First-principles data

PBE+U gives GdLuO₃ (Pnma, orthorhombic) an E_f of -3.95 eV atom⁻¹.

MACE-MPA-0 (machine-learned potential) predicts that MnZnAl4Te8 (C2) has an E_f of -0.44 eV atom⁻¹.

r2SCAN+D3(BJ) predicts that ZrGeO₄ (Cmmm, orthorhombic) has an E_f of -2.70 eV atom⁻¹.

MACE-MPA-0 (machine-learned potential) gives HfCl₃ (P3̄1m, trigonal) (remark: doubtful: it includes the strain energy of another functional's geometry) an E_f of -1.79 eV atom⁻¹. As measured, HfCl3 (phase not stated) has a formation enthalpy of -195 kcal/mol (298 K).